Crystal  System  Method  Remark  ⁶⁷Zn isotropic hyperfine interaction A_iso [MHz]  Axial hyperfine parameter b(⁶⁷Zn) (where A∥ = a + 2b) [MHz]
zincite (ZnO)  Tc on the Zn site, charge +2, spin 1/2, about Cs symmetry, nucleus: Zn with 4 O at 1.92 to 2.10 Å, 3.04 Å from the atom with the most spin, mean of 2 alike  DD-PBE0 on HSE06 geometries  the ground state is unsure; the isotropic part lacks core polarization  3.89  0.25